First-principles data

Q: What does GGA-PBEsol give for TaHf5O12 in C2/m?
A: The N(E) within ~0.4 eV of E_F is 0.323 states/eV per atom.

Q: What does PBEsol+U+SOC give for La2MnIr2 in C2/m?
A: The N(E) within ~0.4 eV of E_F is 0.783 states/eV per atom, the largest local magnetic moment (spin contribution) is 3.107 Bohr magnetons and the magnitude of the largest atomic orbital magnetic moment is 0.024 Bohr magnetons.

Q: What does r²SCAN give for Ba5Al6 in P-6m2?
A: The N(E) within ~0.4 eV of E_F is 0.605 states/eV per atom, the Hill shear modulus is 18.05 GPa, the aggregate Young's modulus Y (VRH) is 44.77 GPa, the elastic stiffness constant C11 is 55.34 GPa, the elastic stiffness constant C12 is 7.73 GPa and the elastic stiffness constant C13 is 19.67 GPa.

Task: estimate the SCAN result for TaNb5P6 in Amm2 (-1% biaxial strain in the (100) plane).
Answer: N(E) within ~0.4 eV of E_F 0.268 states/eV per atom

Task: estimate the rev-vdW-DF2 result for HfZrV2Se8 in P2/m (pressure: 1 GPa).
Answer: N(E) within ~0.4 eV of E_F 0.514 states/eV per atom, electron spin polarization in an energy window around E_F 55.78 % and largest local magnetic moment (spin contribution) 1.208 Bohr magnetons

Task: estimate the r²SCAN+rVV10 result for Sc6CuAuAl4 in I4/mmm.
Answer: N(E) within ~0.4 eV of E_F 0.620 states/eV per atom

Q: What does r²SCAN+D3(BJ) give for TaS2 in Fmm2 (starting space group Fmm2)?
A: The N(E) within ~0.4 eV of E_F is 0.610 states/eV per atom.

Q: What does r²SCAN give for LaCoInGaBi in P-1 (P-1 site ordering)?
A: The N(E) within ~0.4 eV of E_F is 0.512 states/eV per atom and the ΔE relative to the Pmmm configuration is 74.17 meV atom⁻¹.

Task: estimate the GGA-PBEsol result for SrPd4O8 in R-3m (+3% equibiaxial strain in (0001)) (remark: doubtful: the average over energy may be far from the value at the Fermi level itself, and can even change the other way).
Answer: N(E) within ~0.4 eV of E_F 0.745 states/eV per atom

Task: estimate the BEEF-vdW result for TaNb2SiC4 in P3m1 (P3m1 ordering, 20% unlike pairs).
Answer: N(E) within ~0.4 eV of E_F 0.429 states/eV per atom

Task: estimate the HSEsol result for Ni12AlBi3 in P4/mmm.
Answer: N(E) within ~0.4 eV of E_F 0.395 states/eV per atom

Q: What does WC give for W5MoN6 in P3m1 (-2% equibiaxial strain in (0001))?
A: The N(E) within ~0.4 eV of E_F is 0.644 states/eV per atom.

Task: estimate the mTASK result for Zr5CdPb3 in P6_3/mcm.
Answer: N(E) within ~0.4 eV of E_F 0.654 states/eV per atom

Task: estimate the r²SCAN result for FeO2I in C2/m.
Answer: N(E) within ~0.4 eV of E_F 0.409 states/eV per atom and largest local magnetic moment (spin contribution) 3.896 Bohr magnetons

Q: What does r²SCAN give for Ti2TaMoCo12 in Fmm2 (remark: doubtful)?
A: The N(E) within ~0.4 eV of E_F is 0.971 states/eV per atom, the electron spin polarization in an energy window around E_F is -50.30 % and the largest local magnetic moment (spin contribution) is 1.391 Bohr magnetons.

Q: What does SOGGA give for ZnTi2O4 in Fd-3m (-2% biaxial strain in the (111) plane)?
A: The N(E) within ~0.4 eV of E_F is 0.551 states/eV per atom.

Task: estimate the rev-vdW-DF2 result for CaNi2Sb2O4Se2 in I4/mmm.
Answer: N(E) within ~0.4 eV of E_F 0.509 states/eV per atom

Task: estimate the GGA-PBEsol result for InSn2Sb3 in Cm (in the AuSn2Sb3 lattice).
Answer: N(E) within ~0.4 eV of E_F 0.391 states/eV per atom

Task: estimate the rev-vdW-DF2 result for Hf4TaS9Te in P3m1.
Answer: N(E) within ~0.4 eV of E_F 0.274 states/eV per atom

Q: What does r²SCAN+SOC give for Ir2Rh4Al3Ga3 in Pmmm (+1.6% uniaxial deformation along [100]) (remark: doubtful: the average over energy may be far from the value at the Fermi level itself, and can even change the other way)?
A: The N(E) within ~0.4 eV of E_F is 0.325 states/eV per atom.

Q: What does r²SCAN give for Zr2OsCo in R-3m (remark: not the ground state)?
A: The N(E) within ~0.4 eV of E_F is 0.512 states/eV per atom and the largest local magnetic moment (spin contribution) is 1.602 Bohr magnetons.

Q: What does HSE give for Ca5Ir3S12 in P-62m (+0.8% uniaxial strain along [1-100])?
A: The N(E) within ~0.4 eV of E_F is 0.405 states/eV per atom.

Task: estimate the HSE result for Fe2NiIrGe8 in Immm.
Answer: N(E) within ~0.4 eV of E_F 0.199 states/eV per atom, electron spin polarization in an energy window around E_F 15.00 % and largest local magnetic moment (spin contribution) 1.474 Bohr magnetons

Q: What does MVS give for PuRu2Si2 in Fmmm (+3.6% equibiaxial strain in (001)) (remark: not the ground state)?
A: The N(E) within ~0.4 eV of E_F is 0.526 states/eV per atom and the largest local magnetic moment (spin contribution) is 4.881 Bohr magnetons.